Simulation summary

When Sc2Y2Ge2N (I4/mmm, No. 139) is calculated with PET-OMAD-S (machine-learned potential), the elastic constant C44 is 46.24 GPa, the Poisson's ratio (Hill average) is 0.225, the longitudinal speed of sound in a polycrystal is 5.783 km/s, the transverse speed of sound in a polycrystal is 3.446 km/s and the elastic Debye temperature is 422.6 K.

We ran PET-OMat-S (machine-learned potential) on HgMn2S2Te (I-4m2, No. 119) (remark: not the ground state) and found that its elastic constant C44 is 17.93 GPa, its Poisson's ratio (Hill average) is 0.381, its longitudinal speed of sound in a polycrystal is 3.397 km/s, its transverse speed of sound in a polycrystal is 1.491 km/s and its elastic Debye temperature is 167.7 K.

When Mn2Ni5Co (P3m1) is calculated with SevenNet-l3i5 (machine-learned potential), the elastic constant C44 is 82.60 GPa, the Poisson's ratio (Hill average) is 0.349, the longitudinal speed of sound in a polycrystal is 6.743 km/s, the transverse speed of sound in a polycrystal is 3.249 km/s and the elastic Debye temperature is 495.4 K.

When GaAgSe2 (P-4m2, No. 115) is calculated with optB86b-vdW, the elastic constant C44 is 18.84 GPa, the Poisson's ratio (Hill average) is 0.372, the longitudinal speed of sound in a polycrystal is 3.704 km/s, the transverse speed of sound in a polycrystal is 1.674 km/s and the elastic Debye temperature is 192.2 K. When GaAgSe2 (chalcopyrite, I-42d) is measured, the Debye temperature is 156 K.

We ran PET-MAD-S 1.6 (machine-learned potential) on Ga3Ag2CuY3 (P-62m, No. 189) and found that its elastic constant C44 is 52.57 GPa, its Poisson's ratio (Hill average) is 0.303, its longitudinal speed of sound in a polycrystal is 4.307 km/s, its transverse speed of sound in a polycrystal is 2.291 km/s and its elastic Debye temperature is 279.7 K.

We ran SevenNet-0 (machine-learned potential) on HgCo4Sc3 (R-3m, No. 166) and found that its elastic constant C44 is 24.62 GPa, its Poisson's ratio (Hill average) is 0.399, its longitudinal speed of sound in a polycrystal is 4.540 km/s, its transverse speed of sound in a polycrystal is 1.865 km/s and its elastic Debye temperature is 252.8 K.

We ran MACE-MPA-0 (machine-learned potential) on Ta3Fe2Cu (P4/mmm) and found that its elastic constant C44 is 64.38 GPa, its Poisson's ratio (Hill average) is 0.403, its longitudinal speed of sound in a polycrystal is 4.007 km/s, its transverse speed of sound in a polycrystal is 1.614 km/s and its elastic Debye temperature is 222.9 K.

When MnPtS2 (R-3m) is calculated with PET-OMat-S (machine-learned potential), the elastic constant C44 is 46.43 GPa, the Poisson's ratio (Hill average) is 0.282, the longitudinal speed of sound in a polycrystal is 4.440 km/s, the transverse speed of sound in a polycrystal is 2.447 km/s and the elastic Debye temperature is 322.8 K.

We ran PET-OMAD-S (machine-learned potential) on Ga2PdPt3Y2 (P3m1, No. 156) and found that its elastic constant C44 is 42.95 GPa, its Poisson's ratio (Hill average) is 0.345, its longitudinal speed of sound in a polycrystal is 4.027 km/s, its transverse speed of sound in a polycrystal is 1.960 km/s and its elastic Debye temperature is 249.0 K.

When Bi2CdO6 (P-31m, No. 162) is calculated with MACE-MPA-0 (machine-learned potential), the elastic constant C44 is 28.35 GPa, the Poisson's ratio (Hill average) is 0.329, the longitudinal speed of sound in a polycrystal is 4.170 km/s, the transverse speed of sound in a polycrystal is 2.106 km/s and the elastic Debye temperature is 286.1 K.

When NiY5S4 (I4/m, No. 87) is calculated with MACE-MPA-0 (machine-learned potential), the elastic constant C44 is 35.15 GPa, the Poisson's ratio (Hill average) is 0.256, the longitudinal speed of sound in a polycrystal is 5.343 km/s, the transverse speed of sound in a polycrystal is 3.062 km/s and the elastic Debye temperature is 363.1 K.

We ran r2SCAN meta-GGA on MgZrIrIn (F-43m) and found that its elastic constant C44 is 95.93 GPa, its Poisson's ratio (Hill average) is 0.328, its longitudinal speed of sound in a polycrystal is 4.662 km/s, its transverse speed of sound in a polycrystal is 2.358 km/s and its elastic Debye temperature is 300.6 K.